interstitial Li near the interface of amorphous Al2O3 on amorphous InGa3Zn2O8, 0.6 Å into the amorphous Al2O3 from interface 2, bonded to 1 Al + 5 O at charge +1 by HISS (remark: one site in one model; shallow levels aren't counted) -> stable charge q between the valence and conduction band edges of a-InGa3Zn2O8 1 e